Calculated properties

r2SCAN+rVV10 predicts that SiH4(ads) on clean Ru(10-10) (coverage 1.09 per nm², reacted: split into SiH (on Ru) and 3 × H (on Ru), 3 Si-H bonds opened) has a shortest bond from adsorbate Si to surface Ru of 2.42 Å and a shortest bond from adsorbate H to surface Ru of 1.83 Å. RPBE//rev-vdW-DF2 gives the surface reaction SiI* + H* → HI* + Si* on the Si-terminated tetragonal MoSi2(112) surface (remark: not checked against measurements; the surface itself rearranges) a reaction energy (each species adsorbed separately) of 1.25 eV. r2SCAN-D4//ωB97X-D3(BJ) gives the gas-phase dissociative ionization e⁻ + SiF3(StBu) → SiF2(StBu) + F⁺ + 2 e⁻ (remark: not checked against measurements) a thermochemical threshold energy at 0 K of 24.23 eV. HSE06 hybrid DFT predicts that silicon-doped wurtzite ZnO (2.08% of the cation sites) with 2.08% compensating cation vacancies (0 GPa, Zn46SiO48 quasirandom supercell, single configuration, one polar domain) (remark: not checked against measurements) has a piezoelectric constant e33 of 1.14 C/m², a piezoelectric constant e31 of -0.56 C/m², a piezoelectric constant e15 of -0.42 C/m² and a piezoelectric constant e31,f of a clamped film of -1.09 C/m².